SOGGA predicts that monoclinic Sc$_{2}$Zr$_{2}$N$_{3}$ (C2/m) (remark: doubtful: it includes the strain energy of another functional's geometry) has an E$_{f}$ of -1.76 eV/atom.